Calculated properties

Sn₅Ge₇ in P2, monoclinic, In_Ge center (site 4 of 4), 1/14 substitution by DFT-HSE06 -> average DOS within approximately ±0.4 eV of the Fermi level 0.123 states/eV per atom
La₂PtPd₅ in Pbam, orthorhombic by DFT-HSE06 -> average DOS within approximately ±0.4 eV of the Fermi level 0.212 states/eV per atom
Pt9ZnIn2 in P4/mmm by DFT-HSE06 -> average DOS within approximately ±0.4 eV of the Fermi level 0.561 states/eV per atom
Sr₃In₈Sn₃ in C2/m, monoclinic by rev-vdW-DF2 -> average DOS within approximately ±0.4 eV of the Fermi level 0.403 states/eV per atom
CaCu₂O₃ in Pmmn, orthorhombic by LDA+U -> average DOS within approximately ±0.4 eV of the Fermi level 0.280 states/eV per atom
A15 trichromium silicide, Mn_Si center, 1/8 substitution by r²SCAN+rVV10 -> average DOS within approximately ±0.4 eV of the Fermi level 0.669 states/eV per atom, spin polarization P close to the Fermi level 1.77 %, total magnetization of the cell 2.769 μB, largest local magnetic moment (spin contribution) 2.692 μB
LaYMn4Si4 in P4/mmm by DFT-r2SCAN -> average DOS within approximately ±0.4 eV of the Fermi level 0.571 states/eV per atom, spin polarization P close to the Fermi level -30.11 %, largest local magnetic moment (spin contribution) 2.468 μB
Y₂Nb₁₆C₉ in R3m, rhombohedral, pair in the far arrangement by DFT-PBEsol -> average DOS within approximately ±0.4 eV of the Fermi level 0.626 states/eV per atom, pair interaction energy E_int (negative values indicate attraction) -0.136 eV
Sc₂Ir₅B₄ in Fmmm, orthorhombic, V_Ir× center (site 2 of 3), 33-atom simulation cell by rMS-RPBEl -> average DOS within approximately ±0.4 eV of the Fermi level 0.350 states/eV per atom
Fe3Co2Pt7Ni2 in P4/mmm, Al substituting for Pt (next to 8 Co and 4 Pt), 14.3% Al by DFT-r2SCAN -> average DOS within approximately ±0.4 eV of the Fermi level 0.803 states/eV per atom, spin polarization P close to the Fermi level -59.41 %, total magnetization of the cell 16.28 μB, largest local magnetic moment (spin contribution) 3.308 μB
BaSrSi₃ in Amm2, orthorhombic by DFT-r2SCAN -> average DOS within approximately ±0.4 eV of the Fermi level 0.449 states/eV per atom
MgIr2In in Fm-3m by DFT-PBEsol -> average DOS within approximately ±0.4 eV of the Fermi level 0.376 states/eV per atom
TaWMoP₃ in Pmm2, orthorhombic, V_Ta× center (site 2 of 2), 48-atom simulation cell by DFT-r2SCAN -> average DOS within approximately ±0.4 eV of the Fermi level 0.370 states/eV per atom
RuRhZnSn in F4̄3m, cubic, Ag_Zn center, 1/8 substitution by r²SCAN+D3(BJ) -> average DOS within approximately ±0.4 eV of the Fermi level 0.380 states/eV per atom
LaGa3 in P63/mmc, neutral La vacancy, 24-atom cell by SCAN -> average DOS within approximately ±0.4 eV of the Fermi level 0.402 states/eV per atom
Hf₅Ti₂C₇ in P1̄, triclinic by DFT-HSE06 -> average DOS within approximately ±0.4 eV of the Fermi level 0.104 states/eV per atom
SrMg6Ag2 in P4/mmm by sX-LDA -> average DOS within approximately ±0.4 eV of the Fermi level 0.395 states/eV per atom
Ta2Nb5 in I4/mmm by DFT-PBEsol -> average DOS within approximately ±0.4 eV of the Fermi level 1.381 states/eV per atom
HgGeTe in P3m1, trigonal, Ga_Hg center, x_Ga = 16.7% by r²SCAN+rVV10 -> average DOS within approximately ±0.4 eV of the Fermi level 0.311 states/eV per atom
Ti₂TaAlC₂ in P3̄m1, trigonal, Cd_Al center, x_Cd = 25% by rev-vdW-DF2 -> average DOS within approximately ±0.4 eV of the Fermi level 0.381 states/eV per atom
LiW₁₅ in R3̄m, rhombohedral, near configuration by DFT-PBEsol -> average DOS within approximately ±0.4 eV of the Fermi level 0.494 states/eV per atom
Zr₆CN in P3̄1c, trigonal, Nᵢ× center, 32-atom simulation cell by HSE12 -> average DOS within approximately ±0.4 eV of the Fermi level 0.533 states/eV per atom
In₃Al₂P₅ in C2/m, monoclinic by optB86b-vdW -> average DOS within approximately ±0.4 eV of the Fermi level 0.438 states/eV per atom
La₈As₃P₃N in R3̄m, rhombohedral, S_P center, 1/6 substitution by DFT-PBEsol -> average DOS within approximately ±0.4 eV of the Fermi level 0.589 states/eV per atom